Relaxed structures from a DFT study of P substituting for Ti at the coincidence interface of C54 TiSi2(001) with bcc Ta(110)

They can include metastable forms and reference structures, such as a clean host or a free molecule. Learned potentials proposed many of the starting structures, and made any amorphous part.

A periodic cell (PSi72Ta60Ti35), relaxed in r2SCAN with the first 33 atoms held:
168
Lattice="7.1153 4.1324 0 -7.2 12.3972 0 -0.6965 -0.1469 22.2986" pbc="T T T"
Ta 2.035 4.507 18.835
Ta 0.564 1.54 19.219
Ta -2.115 6.433 19.221
Ta 0.659 7.025 19.24
Ta 3.507 7.469 19.218
Ta -0.79 9.544 19.167
Ta -2.353 11.867 19.162
Ta -3.794 14.383 19.241
Ta -1.022 14.981 19.207
Ta -0.773 4.052 19.287
Ta 4.842 4.965 19.277
Ta -3.633 8.828 19.296
Ta 0.491 12.584 19.294
Ta 2.095 10.055 19.424
Ta -5.242 11.346 19.424
Si 4.44 3.232 21.324
Si -0.367 5.791 21.334
Si -2.848 10.268 21.32
Si -0.292 11.151 21.319
Si 2.057 1.671 21.457
Si -0.278 2.968 21.527
Ti 2.036 4.512 21.451
Si 4.355 6.055 21.519
Si -3.042 7.256 21.472
Si 2.013 7.353 21.452
Si -0.079 14.169 21.454
Ti -0.282 0.277 21.595
Ti -2.762 4.611 21.595
Ti -0.439 8.493 21.567
Ti -2.695 12.928 21.564
Ti -5.122 8.642 21.68
Si 1.973 9.988 21.915
Si -5.097 11.433 21.916
Si 3.964 3.99 1.298
Si 1.472 5.324 1.289
Ti -0.879 6.708 1.344
Ti -0.891 15.008 1.308
Ti 1.562 2.565 1.395
Si -0.792 3.961 1.385
Si 6.226 5.359 1.366
Ti 3.873 6.744 1.388
Si 1.518 8.11 1.379
Si -0.952 9.438 1.378
Si -0.822 12.259 1.352
Si -3.283 13.594 1.377
Si -3.218 8.118 1.502
Si 3.884 9.457 1.525
Ti -3.179 10.829 1.542
Ti 1.402 10.865 1.506
Si -5.649 12.258 1.515
Si 1.446 13.587 1.458
Ti -0.866 2.59 3.544
Ti 3.891 2.606 3.509
Si 1.552 3.996 3.489
Si 6.293 3.988 3.487
Si -0.932 5.328 3.526
Si 3.829 5.313 3.481
Ti 1.482 6.704 3.493
Ti -0.905 10.866 3.545
Si -0.954 13.609 3.462
Si 1.486 1.215 3.587
Ti -3.274 6.716 3.635
Si -0.894 8.128 3.557
Si 3.905 8.096 3.585
Si 1.441 9.428 3.558
Ti -5.645 10.847 3.583
Si -3.264 12.259 3.6
Si 1.524 12.257 3.566
Si -3.315 9.443 3.679
Ti 0.313 4.61 5.621
Ti 5.049 4.672 5.618
Si 2.712 6.051 5.629
Si 0.263 7.388 5.622
Si 0.308 10.179 5.649
Si -6.906 11.581 5.632
Ti 0.225 12.914 5.604
Si -2.101 14.264 5.616
Si 0.346 1.922 5.714
Si 2.639 3.249 5.656
Si 5.009 7.387 5.716
Ti 2.668 8.787 5.699
Si -2.191 11.458 5.739
Si 2.557 11.601 5.714
Ti -4.505 12.881 5.72
Si -2.021 6.009 5.794
Si -4.504 10.13 5.754
Ti -2.133 8.746 5.911
Si 5.08 3.239 7.648
Si 0.418 5.982 7.621
Si 0.171 14.358 7.626
Si 2.741 1.936 7.828
Ti 2.588 4.668 7.799
Si 5.065 6.022 7.807
Ti 0.371 8.857 7.774
Si 2.743 10.072 7.801
Si 0.254 11.571 7.771
Ti 0.337 0.52 7.864
Si 0.216 3.244 7.897
Si 2.601 7.328 7.85
Si -4.43 11.647 7.919
Ti -2.079 12.947 7.87
Ti -2.119 4.591 8.008
Si -1.79 10.321 7.981
Si -1.636 7.163 8.082
P -3.705 8.158 8.205
Si -5.322 9.716 9.24
Si 4.023 3.912 9.599
Ti 0.695 7.003 9.849
Ti -0.873 15.004 9.828
Si 2.789 8.821 9.884
Ti 1.689 11.149 9.851
Ti 1.442 2.315 9.952
Ti 3.842 6.54 9.992
Si -0.469 12.457 10.045
Si 6.098 5.211 10.102
Ti -3.044 11.195 10.063
Si -5.642 12.062 10.142
Si -3.25 13.84 10.139
Si -0.858 3.833 10.231
Si -0.511 9.441 10.198
Si -1.82 6.166 10.342
Si 1.91 4.754 10.472
Si -3.407 8.686 10.544
Ta -5.765 9.79 11.859
Ta 4.217 3.546 12.093
Ta -2.855 4.772 12.23
Ta 1.395 8.561 12.158
Ta -0.088 11.005 12.222
Ta -1.58 13.424 12.238
Ta -1.429 2.381 12.32
Ta -0.052 5.472 12.273
Ta -1.39 7.894 12.251
Ta -7.215 12.323 12.288
Ta -4.39 12.869 12.255
Ta -4.274 7.212 12.378
Ta 1.389 3.06 12.488
Ta 2.766 6.081 12.489
Ta -2.914 10.322 12.526
Ta 0.623 12.492 14.54
Ta 0.651 1.39 14.639
Ta -0.757 3.948 14.63
Ta 2.101 4.49 14.635
Ta 4.936 5.02 14.584
Ta -2.182 6.417 14.605
Ta 0.653 7.023 14.585
Ta 3.543 7.585 14.641
Ta -0.788 9.47 14.612
Ta 2.028 10.011 14.633
Ta -5.13 11.313 14.563
Ta -2.25 11.955 14.628
Ta -3.68 14.387 14.562
Ta -0.86 14.933 14.561
Ta -3.668 8.87 14.658
Ta -1.488 2.418 16.931
Ta 1.326 2.909 16.865
Ta 4.206 3.503 16.874
Ta -2.902 4.935 16.916
Ta -0.084 5.497 16.891
Ta 2.821 6.078 16.859
Ta -1.493 7.948 16.9
Ta 1.352 8.566 16.922
Ta -5.834 9.861 16.94
Ta -3.005 10.404 16.914
Ta -0.105 11.008 16.904
Ta -7.28 12.312 16.889
Ta -4.449 12.83 16.916
Ta -1.59 13.448 16.867
Ta -4.387 7.396 16.96

A periodic cell (PSi72Ta60Ti35), relaxed in r2SCAN with the first 33 atoms held:
168
Lattice="7.1153 4.1324 0 -7.2 12.3972 0 -0.6965 -0.1469 22.2986" pbc="T T T"
Ta 2.035 4.507 18.835
Ta 0.564 1.54 19.219
Ta -2.115 6.433 19.221
Ta 0.659 7.025 19.24
Ta 3.507 7.469 19.218
Ta -0.79 9.544 19.167
Ta -2.353 11.867 19.162
Ta -3.794 14.383 19.241
Ta -1.022 14.981 19.207
Ta -0.773 4.052 19.287
Ta 4.842 4.965 19.277
Ta -3.633 8.828 19.296
Ta 0.491 12.584 19.294
Ta 2.095 10.055 19.424
Ta -5.242 11.346 19.424
Si 4.44 3.232 21.324
Si -0.367 5.791 21.334
Si -2.848 10.268 21.32
Si -0.292 11.151 21.319
Si 2.057 1.671 21.457
Si -0.278 2.968 21.527
Ti 2.036 4.512 21.451
Si 4.355 6.055 21.519
Si -3.042 7.256 21.472
Si 2.013 7.353 21.452
Si -0.079 14.169 21.454
Ti -0.282 0.277 21.595
Ti -2.762 4.611 21.595
Ti -0.439 8.493 21.567
Ti -2.695 12.928 21.564
Ti -5.122 8.642 21.68
Si 1.973 9.988 21.915
Si -5.097 11.433 21.916
Si 3.97 3.974 1.311
Si 1.479 5.298 1.3
Ti -0.869 6.683 1.331
Ti -0.882 14.997 1.322
Ti 1.562 2.553 1.407
Si -0.784 3.937 1.385
Si 6.226 5.334 1.379
Ti 3.878 6.723 1.392
Si 1.524 8.094 1.374
Si -0.94 9.428 1.365
Si -0.809 12.261 1.36
Si -3.281 13.593 1.386
Si -3.216 8.109 1.483
Si 3.895 9.434 1.515
Ti -3.169 10.831 1.534
Ti 1.417 10.862 1.519
Si -5.637 12.25 1.527
Si 1.457 13.584 1.473
Ti 3.915 2.587 3.537
Si 1.568 3.977 3.524
Si 6.337 3.956 3.526
Si -0.894 5.297 3.537
Si 3.849 5.29 3.494
Ti 1.514 6.685 3.495
Si -0.835 8.092 3.507
Ti -0.878 10.847 3.53
Si -0.919 13.591 3.505
Si 1.509 1.2 3.612
Ti -0.845 2.561 3.556
Ti -3.233 6.696 3.595
Si 3.923 8.077 3.58
Si -3.274 9.436 3.63
Si 1.468 9.409 3.562
Ti -5.621 10.836 3.611
Si 1.531 12.247 3.6
Si -3.232 12.265 3.6
Ti 5.071 4.629 5.634
Si 2.716 6.025 5.646
Si 0.291 7.374 5.631
Si 0.362 1.875 5.732
Si 2.667 3.216 5.682
Ti 0.327 4.607 5.695
Si -1.996 5.981 5.729
Si -4.469 7.369 5.675
Si 5.022 7.368 5.704
Ti -2.03 8.736 5.722
Ti 2.678 8.75 5.698
Si -4.383 10.162 5.727
Si 0.328 10.178 5.672
Si -2.108 11.504 5.727
Ti -4.478 12.853 5.747
Ti 0.299 12.912 5.696
Si -2.07 14.205 5.651
Si 0.228 15.625 5.713
Si 5.15 3.174 7.657
Si 0.277 6.082 7.714
Ti 2.55 4.651 7.803
Si 5.064 6.01 7.783
Si 2.593 7.32 7.831
Ti -4.295 8.697 7.795
Ti 0.342 8.838 7.789
Si -2.007 10.197 7.84
Si 2.749 10.185 7.791
Si 0.276 11.528 7.837
Si 0.378 14.254 7.834
Ti 0.373 0.46 7.904
Si 2.758 1.867 7.856
Si 0.215 3.22 7.927
Si -2.057 7.274 7.915
Ti -2.135 4.587 7.961
Si -4.376 11.385 7.965
Ti -2.039 12.883 8.01
Si 4.077 4.009 9.562
Si 2.896 8.812 9.839
Ti 0.877 7.071 9.906
Si -4.948 9.582 9.946
Ti 1.557 10.901 9.927
Ti -0.906 15.09 9.88
Ti 1.449 2.267 9.969
Ti 3.856 6.531 9.966
Si -1.012 1.139 10.123
Si -3.054 8.188 10.082
Si -0.192 12.682 10.11
Si -0.867 3.783 10.199
Si -1.595 6.104 10.157
Si -0.547 9.332 10.222
Si -5.621 11.97 10.171
Si -3.252 14.013 10.152
Si 1.924 4.746 10.472
P -2.425 11.837 10.463
Ta 4.188 3.661 12.095
Ta -2.899 4.909 12.191
Ta -0.076 5.502 12.245
Ta -1.464 7.893 12.182
Ta 1.361 8.642 12.177
Ta -5.968 9.937 12.188
Ta -3.065 10.279 12.178
Ta -0.195 11.026 12.222
Ta -1.473 2.465 12.341
Ta -4.393 7.436 12.296
Ta -7.22 12.439 12.314
Ta -4.403 12.959 12.263
Ta -1.609 13.531 12.287
Ta 1.368 3.096 12.484
Ta 2.739 6.17 12.46
Ta -0.789 4.009 14.622
Ta 2.072 4.542 14.632
Ta 4.895 5.083 14.586
Ta -2.23 6.463 14.568
Ta 0.616 7.068 14.57
Ta 3.512 7.649 14.623
Ta -3.725 8.915 14.583
Ta -0.851 9.485 14.563
Ta 1.998 10.057 14.584
Ta -5.151 11.371 14.608
Ta -2.309 11.921 14.578
Ta 0.542 12.504 14.6
Ta -3.707 14.426 14.571
Ta -0.885 14.988 14.607
Ta 0.62 1.45 14.661
Ta -1.512 2.455 16.929
Ta 1.305 2.939 16.866
Ta 4.194 3.524 16.871
Ta -2.925 4.963 16.907
Ta -0.105 5.524 16.883
Ta 2.796 6.107 16.859
Ta -4.409 7.407 16.937
Ta -1.517 7.964 16.868
Ta 1.337 8.584 16.915
Ta -5.854 9.872 16.947
Ta -3.024 10.401 16.886
Ta -0.137 11.006 16.897
Ta -7.306 12.343 16.909
Ta -4.458 12.844 16.921
Ta -1.611 13.45 16.869

A periodic cell (PSi72Ta60Ti35), relaxed in r2SCAN with the first 33 atoms held:
168
Lattice="7.1153 4.1324 0 -7.2 12.3972 0 -0.6965 -0.1469 22.2986" pbc="T T T"
Ta 2.035 4.507 18.835
Ta 0.564 1.54 19.219
Ta -2.115 6.433 19.221
Ta 0.659 7.025 19.24
Ta 3.507 7.469 19.218
Ta -0.79 9.544 19.167
Ta -2.353 11.867 19.162
Ta -3.794 14.383 19.241
Ta -1.022 14.981 19.207
Ta -0.773 4.052 19.287
Ta 4.842 4.965 19.277
Ta -3.633 8.828 19.296
Ta 0.491 12.584 19.294
Ta 2.095 10.055 19.424
Ta -5.242 11.346 19.424
Si 4.44 3.232 21.324
Si -0.367 5.791 21.334
Si -2.848 10.268 21.32
Si -0.292 11.151 21.319
Si 2.057 1.671 21.457
Si -0.278 2.968 21.527
Ti 2.036 4.512 21.451
Si 4.355 6.055 21.519
Si -3.042 7.256 21.472
Si 2.013 7.353 21.452
Si -0.079 14.169 21.454
Ti -0.282 0.277 21.595
Ti -2.762 4.611 21.595
Ti -0.439 8.493 21.567
Ti -2.695 12.928 21.564
Ti -5.122 8.642 21.68
Si 1.973 9.988 21.915
Si -5.097 11.433 21.916
Si 3.983 4.014 1.301
Si 1.492 5.339 1.311
Ti -0.853 6.719 1.341
Ti -0.867 15.031 1.309
Ti 1.581 2.597 1.404
Si -0.763 3.982 1.388
Si 6.245 5.381 1.369
Ti 3.897 6.764 1.395
Si 1.54 8.126 1.377
Si -0.926 9.456 1.374
Si -0.799 12.284 1.355
Si -3.266 13.621 1.379
Si -3.197 8.136 1.481
Si 3.91 9.47 1.518
Ti -3.154 10.856 1.525
Ti 1.432 10.89 1.518
Si -5.628 12.288 1.515
Si 1.473 13.611 1.465
Ti 3.919 2.634 3.511
Si 1.572 4.036 3.536
Si 6.33 4.01 3.493
Si 3.862 5.342 3.493
Ti 1.53 6.738 3.511
Si -0.803 8.132 3.537
Ti -0.849 10.883 3.539
Si -0.898 13.638 3.478
Si 1.518 1.255 3.586
Ti -0.834 2.613 3.551
Si -0.87 5.341 3.562
Ti -3.198 6.735 3.6
Si 3.952 8.123 3.588
Si -3.242 9.473 3.623
Si 1.497 9.45 3.573
Ti -5.602 10.878 3.587
Si -3.208 12.296 3.577
Si 1.563 12.277 3.584
Ti 5.101 4.707 5.624
Si 2.766 6.095 5.635
Si -6.862 11.616 5.635
Ti 0.313 12.956 5.638
Si -2.048 14.295 5.604
Si 0.391 1.969 5.716
Si -2.049 3.317 5.723
Si 2.703 3.286 5.662
Si -4.426 7.449 5.666
Si 0.308 7.445 5.696
Ti -2.016 8.816 5.738
Ti 2.73 8.835 5.705
Si -4.378 10.225 5.703
Si 0.39 10.211 5.691
Si -2.08 11.551 5.702
Ti -4.447 12.954 5.685
Ti 0.371 4.72 5.758
Si -1.942 6.101 5.763
Si 5.151 3.248 7.638
Si 0.297 14.38 7.674
Si 2.76 1.928 7.833
Ti 2.597 4.686 7.772
Si 5.087 6.053 7.81
Si 2.665 7.38 7.778
Ti -4.273 8.806 7.788
Si 2.795 10.302 7.788
Si -4.466 11.569 7.828
Si 0.319 11.591 7.78
Ti -2.056 12.967 7.845
Ti 0.357 0.538 7.857
Si 0.233 3.266 7.901
Si -1.949 7.381 7.933
Ti 0.417 8.867 7.926
Si -1.933 10.227 7.911
Ti -2.068 4.69 7.974
Si 0.345 6.274 7.958
Si 4.005 3.843 9.57
Si -5.676 9.575 9.597
Si 2.945 8.96 9.811
Ti 1.433 2.312 9.941
Ti 3.784 6.544 9.949
Ti -3.204 11.115 9.932
Ti 1.529 11.058 9.915
Ti -0.904 14.975 9.854
Si 6.062 5.195 10.085
Si -5.686 12.038 10.13
Si -0.675 12.362 10.074
Si -3.243 13.77 10.133
Si -0.984 3.788 10.215
Si -1.964 6.151 10.236
Si -0.87 9.609 10.19
Si -3.505 8.577 10.33
Si 1.915 4.722 10.423
P 0.575 6.838 10.46
Ta 4.156 3.515 12.091
Ta 1.331 8.571 12.057
Ta -5.814 9.838 12.097
Ta -2.95 4.766 12.231
Ta -1.482 7.838 12.194
Ta -1.514 2.36 12.312
Ta -0.169 5.383 12.315
Ta -0.161 10.99 12.27
Ta -7.264 12.325 12.291
Ta -4.43 12.856 12.257
Ta -1.622 13.424 12.29
Ta 2.675 6.075 12.432
Ta -4.345 7.26 12.356
Ta -2.947 10.256 12.391
Ta 1.336 3.038 12.471
Ta 0.603 1.386 14.641
Ta -0.825 3.93 14.63
Ta 2.046 4.484 14.618
Ta 4.877 5.011 14.579
Ta -2.232 6.406 14.597
Ta 0.595 7.016 14.58
Ta 3.48 7.557 14.622
Ta -3.716 8.871 14.629
Ta -0.838 9.442 14.596
Ta 1.985 9.993 14.611
Ta -5.156 11.316 14.592
Ta -2.298 11.916 14.62
Ta 0.57 12.475 14.586
Ta -3.722 14.382 14.56
Ta -0.894 14.937 14.598
Ta -1.513 2.419 16.929
Ta 1.299 2.913 16.858
Ta 4.182 3.499 16.871
Ta -2.935 4.929 16.906
Ta -0.114 5.49 16.887
Ta 2.79 6.074 16.854
Ta -1.519 7.94 16.89
Ta 1.326 8.553 16.912
Ta -3.027 10.393 16.908
Ta -0.128 10.989 16.902
Ta -7.308 12.315 16.898
Ta -4.467 12.829 16.919
Ta -1.615 13.44 16.877
Ta -4.41 7.385 16.954
Ta -5.855 9.859 16.951

A periodic cell (PSi72Ta60Ti35), relaxed in r2SCAN with the first 33 atoms held:
168
Lattice="7.1153 4.1324 0 -7.2 12.3972 0 -0.6965 -0.1469 22.2986" pbc="T T T"
Ta 2.035 4.507 18.835
Ta 0.564 1.54 19.219
Ta -2.115 6.433 19.221
Ta 0.659 7.025 19.24
Ta 3.507 7.469 19.218
Ta -0.79 9.544 19.167
Ta -2.353 11.867 19.162
Ta -3.794 14.383 19.241
Ta -1.022 14.981 19.207
Ta -0.773 4.052 19.287
Ta 4.842 4.965 19.277
Ta -3.633 8.828 19.296
Ta 0.491 12.584 19.294
Ta 2.095 10.055 19.424
Ta -5.242 11.346 19.424
Si 4.44 3.232 21.324
Si -0.367 5.791 21.334
Si -2.848 10.268 21.32
Si -0.292 11.151 21.319
Si 2.057 1.671 21.457
Si -0.278 2.968 21.527
Ti 2.036 4.512 21.451
Si 4.355 6.055 21.519
Si -3.042 7.256 21.472
Si 2.013 7.353 21.452
Si -0.079 14.169 21.454
Ti -0.282 0.277 21.595
Ti -2.762 4.611 21.595
Ti -0.439 8.493 21.567
Ti -2.695 12.928 21.564
Ti -5.122 8.642 21.68
Si 1.973 9.988 21.915
Si -5.097 11.433 21.916
Si 3.99 4.006 1.295
Si 1.496 5.335 1.29
Ti -0.851 6.724 1.328
Ti -0.864 15.031 1.315
Ti 1.585 2.583 1.393
Si -0.763 3.977 1.377
Si 6.246 5.378 1.371
Ti 3.898 6.763 1.389
Si 1.54 8.131 1.369
Si -0.919 9.469 1.367
Si -0.793 12.295 1.359
Si -3.264 13.617 1.383
Si -3.197 8.143 1.489
Si 3.913 9.477 1.52
Ti -3.15 10.861 1.535
Ti 1.437 10.897 1.52
Si -5.62 12.278 1.523
Si 1.475 13.616 1.476
Ti -0.82 2.61 3.547
Ti 3.946 2.632 3.514
Si 1.607 4.018 3.483
Si 6.352 4.012 3.506
Si -0.881 5.348 3.516
Si 3.883 5.333 3.484
Ti 1.542 6.726 3.477
Si -0.822 8.146 3.509
Ti -0.843 10.891 3.534
Si -0.893 13.644 3.498
Si 1.54 1.242 3.597
Ti -3.197 6.737 3.613
Si 3.961 8.123 3.587
Si 1.512 9.45 3.564
Si -3.237 9.479 3.645
Ti -5.591 10.88 3.614
Si -3.193 12.306 3.595
Si 1.574 12.282 3.595
Si 2.705 3.296 5.649
Ti 0.366 4.651 5.605
Ti 5.11 4.707 5.641
Si 2.772 6.09 5.605
Si 0.342 7.474 5.586
Si -2.044 14.324 5.64
Si 0.408 1.953 5.725
Si -2.037 3.294 5.738
Si -4.416 7.438 5.701
Ti 2.738 8.815 5.716
Si -4.36 10.233 5.733
Si 0.397 10.23 5.658
Si -6.842 11.644 5.673
Si -2.061 11.557 5.716
Ti -4.42 12.982 5.735
Ti 0.333 12.971 5.654
Si -1.944 6.054 5.789
Ti -2.004 8.8 5.764
Si 0.308 6.112 7.561
Si 5.242 3.309 7.673
Si 0.348 14.395 7.688
Si 0.311 3.283 7.833
Ti 2.588 4.748 7.758
Si 5.149 6.05 7.839
Si 2.605 7.352 7.827
Ti -4.244 8.804 7.819
Ti 0.403 8.875 7.779
Si 2.795 10.267 7.821
Si 0.351 11.569 7.786
Si 2.641 2.054 7.866
Si -1.879 10.245 7.914
Si -4.424 11.588 7.877
Ti -2.042 12.974 7.868
Ti 0.385 0.583 8.011
Ti -2.045 4.647 8.027
Si -1.935 7.356 8.038
Si 3.792 3.586 9.514
Si -5.758 9.382 9.611
Ti 0.558 6.991 9.822
Si 2.68 8.757 9.828
Ti -0.909 14.891 9.851
Ti 3.832 6.538 9.964
Ti 1.565 10.999 9.96
Ti -3.123 11.069 9.962
Si 5.774 4.966 10.124
Si -0.702 12.284 10.104
Si -0.652 9.427 10.197
Si -5.626 11.751 10.154
Si -3.226 13.695 10.164
Si -0.978 3.973 10.297
Si -1.986 6.266 10.336
Si 1.832 4.736 10.361
Si -3.528 8.582 10.39
P 0.879 1.563 10.465
Ta 4.173 3.563 12.059
Ta -5.88 9.76 12.128
Ta -2.969 4.801 12.216
Ta -0.119 5.475 12.247
Ta 1.299 8.549 12.16
Ta -1.512 2.372 12.275
Ta 1.326 3.041 12.305
Ta -1.48 7.902 12.266
Ta -0.195 10.947 12.298
Ta -7.303 12.255 12.29
Ta -4.488 12.831 12.254
Ta -1.674 13.382 12.316
Ta 2.703 6.075 12.413
Ta -4.356 7.264 12.413
Ta -3.034 10.28 12.473
Ta -3.756 14.396 14.547
Ta 0.592 1.432 14.601
Ta -0.809 3.952 14.591
Ta 2.041 4.492 14.585
Ta 4.869 5.024 14.565
Ta -2.235 6.398 14.607
Ta 0.603 7.003 14.572
Ta 3.489 7.568 14.611
Ta -0.852 9.447 14.63
Ta 1.974 9.983 14.639
Ta -5.197 11.329 14.601
Ta 0.538 12.462 14.61
Ta -0.927 14.936 14.598
Ta -3.742 8.872 14.668
Ta -2.332 11.925 14.651
Ta 1.292 2.922 16.844
Ta 2.789 6.072 16.845
Ta -1.514 2.426 16.916
Ta 4.171 3.507 16.856
Ta -2.933 4.928 16.913
Ta -0.115 5.486 16.874
Ta -1.526 7.936 16.902
Ta 1.325 8.55 16.924
Ta -3.044 10.402 16.919
Ta -0.137 10.995 16.919
Ta -7.321 12.327 16.886
Ta -4.487 12.844 16.918
Ta -1.628 13.448 16.886
Ta -4.415 7.384 16.974
Ta -5.871 9.865 16.958

A periodic cell (PSi72Ta60Ti35), relaxed in r2SCAN with the first 33 atoms held:
168
Lattice="7.1153 4.1324 0 -7.2 12.3972 0 -0.6965 -0.1469 22.2986" pbc="T T T"
Ta 2.035 4.507 18.835
Ta 0.564 1.54 19.219
Ta -2.115 6.433 19.221
Ta 0.659 7.025 19.24
Ta 3.507 7.469 19.218
Ta -0.79 9.544 19.167
Ta -2.353 11.867 19.162
Ta -3.794 14.383 19.241
Ta -1.022 14.981 19.207
Ta -0.773 4.052 19.287
Ta 4.842 4.965 19.277
Ta -3.633 8.828 19.296
Ta 0.491 12.584 19.294
Ta 2.095 10.055 19.424
Ta -5.242 11.346 19.424
Si 4.44 3.232 21.324
Si -0.367 5.791 21.334
Si -2.848 10.268 21.32
Si -0.292 11.151 21.319
Si 2.057 1.671 21.457
Si -0.278 2.968 21.527
Ti 2.036 4.512 21.451
Si 4.355 6.055 21.519
Si -3.042 7.256 21.472
Si 2.013 7.353 21.452
Si -0.079 14.169 21.454
Ti -0.282 0.277 21.595
Ti -2.762 4.611 21.595
Ti -0.439 8.493 21.567
Ti -2.695 12.928 21.564
Ti -5.122 8.642 21.68
Si 1.973 9.988 21.915
Si -5.097 11.433 21.916
Si 3.984 3.98 1.304
Si 1.491 5.304 1.3
Ti -0.857 6.686 1.332
Ti -0.868 15.002 1.318
Ti 1.577 2.56 1.4
Si -0.77 3.943 1.384
Si 6.238 5.344 1.378
Ti 3.891 6.729 1.393
Si 1.537 8.094 1.37
Si -0.921 9.43 1.369
Si -0.794 12.262 1.352
Si -3.266 13.598 1.381
Si -3.2 8.103 1.478
Si 3.904 9.439 1.519
Ti -3.153 10.827 1.522
Ti 1.433 10.865 1.526
Si -5.63 12.254 1.521
Si 1.473 13.586 1.476
Ti 3.949 2.591 3.524
Si 1.597 3.985 3.51
Si 6.368 3.969 3.514
Si -0.868 5.302 3.542
Si 3.883 5.294 3.495
Ti 1.548 6.686 3.495
Si -0.794 8.096 3.505
Ti -0.832 10.85 3.527
Si -0.874 13.595 3.498
Si 1.537 1.21 3.594
Ti -0.815 2.567 3.559
Ti -3.194 6.702 3.607
Si 3.963 8.081 3.589
Si -3.225 9.434 3.612
Si 1.515 9.405 3.564
Ti -5.581 10.843 3.605
Si 1.579 12.249 3.607
Si -3.188 12.269 3.56
Ti 5.115 4.635 5.638
Si 2.762 6.023 5.639
Si 0.332 7.38 5.63
Si -2.013 14.252 5.632
Si 0.413 1.88 5.737
Si -2.053 3.229 5.723
Si 2.7 3.231 5.664
Ti 0.362 4.599 5.683
Si -4.414 7.375 5.706
Ti -1.997 8.726 5.713
Ti 2.729 8.752 5.711
Si -4.325 10.163 5.7
Si 0.404 10.179 5.661
Si -6.853 11.513 5.703
Si -2.053 11.523 5.691
Ti -4.409 12.895 5.682
Ti 0.352 12.921 5.688
Si -1.949 5.992 5.756
Si 5.21 3.195 7.68
Si 0.343 6.065 7.682
Si -1.732 10.158 7.742
Si 2.82 1.893 7.807
Ti 2.605 4.64 7.8
Si 5.122 5.98 7.807
Si 2.647 7.29 7.83
Ti -4.242 8.759 7.822
Ti 0.423 8.836 7.803
Si 2.808 10.183 7.816
Si -4.599 11.505 7.776
Si 0.384 11.547 7.819
Si 0.434 14.26 7.845
Ti 0.426 0.448 7.929
Si 0.267 3.204 7.928
Ti -1.982 12.922 7.878
Ti -2.081 4.584 7.987
Si -1.982 7.305 7.98
P -3.002 11.109 9.317
Si 4.009 3.794 9.59
Si 2.894 8.723 9.847
Ti 1.558 2.216 9.946
Ti 0.825 7.047 9.899
Ti 1.53 10.784 9.947
Ti -0.892 14.939 9.926
Ti 3.883 6.439 9.959
Si -5.345 9.297 9.952
Si 6.113 5.17 10.119
Si -3.205 8.093 10.106
Si -0.793 3.752 10.227
Si -1.646 6.075 10.202
Si -0.494 12.421 10.194
Si -3.181 13.746 10.217
Si -0.577 9.324 10.25
Si -5.693 11.955 10.303
Si 1.896 4.724 10.462
Ta -3.092 10.457 11.896
Ta 4.093 3.609 12.115
Ta -2.963 4.92 12.207
Ta -1.556 7.937 12.172
Ta 1.316 8.609 12.186
Ta -1.54 2.447 12.324
Ta -0.128 5.524 12.26
Ta -4.469 7.501 12.306
Ta -5.975 9.986 12.254
Ta -0.221 10.978 12.3
Ta -4.506 13.014 12.335
Ta -1.658 13.475 12.337
Ta 1.257 3.107 12.445
Ta 2.699 6.161 12.438
Ta -7.341 12.409 12.37
Ta -3.757 8.952 14.536
Ta -2.362 11.916 14.542
Ta -0.84 4.016 14.624
Ta 2.019 4.551 14.634
Ta 4.833 5.081 14.59
Ta -2.275 6.485 14.559
Ta 0.576 7.074 14.573
Ta 3.468 7.652 14.615
Ta -0.895 9.482 14.564
Ta 1.964 10.064 14.593
Ta -5.202 11.391 14.627
Ta 0.506 12.515 14.615
Ta -3.76 14.447 14.601
Ta 0.573 1.467 14.675
Ta -0.935 14.982 14.651
Ta -1.535 2.463 16.93
Ta 1.275 2.948 16.869
Ta 4.167 3.528 16.88
Ta -2.951 4.975 16.903
Ta -0.129 5.533 16.883
Ta 2.772 6.114 16.856
Ta -4.428 7.42 16.932
Ta -1.546 7.97 16.863
Ta 1.318 8.586 16.921
Ta -3.046 10.401 16.875
Ta -0.154 11.004 16.901
Ta -7.335 12.35 16.925
Ta -4.483 12.844 16.928
Ta -1.63 13.442 16.878
Ta -5.871 9.88 16.955
